Within rev-vdW-DF2, the band of the Si-C stretch of CH2 bonded to C and Si (mixed with the skeletal bend at Si bonded to C, two Cl and O; symmetric Si-O stretch of O bonded to two Si; one mode per cell) at the reacting site after the step O-H* + Si(nPr)Cl3 → O-Si(nPr)Cl2* + HCl on amorphous SiO2 with 4.1 OH per nm² (1.5 nm² cell) (remark: not checked against measurements; one small patch, and a learned potential made the glass; the product may have lower forms) is found to have an infrared intensity (per cell, field normal to the surface) of 2.2 km/mol.